Calculated properties

DFT-PBEsol run on niobium dioxide in P4̄ finished: ρ = 4.57 g/cc, formation energy ΔEcp relative to the most competing phases = 131 meV atom⁻¹, N(EF) = 0.30 per eV per atom; vs experimental value: NbO2 (I41/a): density 5.9 g/cm³ (single crystal, 293 K)
DFT (r2SCAN) run on Fe5 Pd1 in P4/mmm finished: ρ = 8.62 g/cc, formation energy ΔEcp relative to the most competing phases = 4 meV atom⁻¹, crystal binding energy relative to isolated atoms = 4.61 eV/atom, N(EF) = 0.69 per eV per atom
DFT (r2SCAN) run on Li1 Mn2 Zn1 in F4̄3m finished: maximum local moment m_max = 3.90 Bohr magnetons, saturation magnetisation μ_0M_s = 0.01 T, modulus of the electron spin polarization P(EF) = 12 %, energy gain of the FM state over the most stable alternative spin configuration = -260 meV per magnetic atom
r²SCAN+rVV10 run on Mg2 Se4 W1 in P2₁/c finished: atomic volume = 22.7 A^3/atom
DFT (r2SCAN) run on Cu2 Ir1 Mn3 in C2/m finished: shear modulus of elasticity = 71 GPa, Young's modulus E = 183 GPa
r²SCAN+rVV10 run on GeIrF8 in P2/c (remark: the magnetic order is undecided) finished: maximum local moment m_max = 0.44 Bohr magnetons, saturation magnetisation μ_0M_s = 0.00 T, energy gain of the FM state over the most stable alternative spin configuration = -1 meV per magnetic atom
DFT (r2SCAN) run on SrSc2IrO6 in P21 finished: formation energy from the elements = -2.75 eV/atom
r²SCAN+U run on Y3TiO6 in R-3 finished: ρ = 4.93 g/cc, formation energy ΔEcp relative to the most competing phases = 9 meV atom⁻¹